Compound  Symmetry  Theory  Remark  Result
CdZnIn4Sn2As8  C2, #5  rev-vdW-DF2  -  V/N 28.1 Å^3/atom
ZnIn5O8  F-43m, #216  r2SCAN+rVV10, for the best-conducting or the mean polarisation  -  interband onset energy (interband ε₂ = 1, best-conducting or average polarisation) 0.47 eV; lowest plasmon excitation energy (polarization-averaged or polarized along the best-conducting direction) 1.66 eV
Ge2Ta2O9  R-3c  r2SCAN  -  heat of formation -2.47 eV per atom
HoRh4B4  P42/nmc, #137  r2SCAN  4f moments left out  total magnetic moment per atom 0.00 Bohr magnetons per atom